DFT results

Task: estimate the RPBE on rescaled r²SCAN geometries result for a freestanding (111) thin film (t = 0.71 nm) of Al-Sc compound Al<sub>3</sub>Sc in Pm-3m, no. 221 (3-atomic-layer slab, ordered F adsorption on the top side at a coverage of 3.5 × 10¹⁴ atoms/cm², conduction along [10-1] at 300 K) (remark: not checked against measurements).
Answer: ratio to the bulk's conductivity (at the same constant relaxation time) 0.233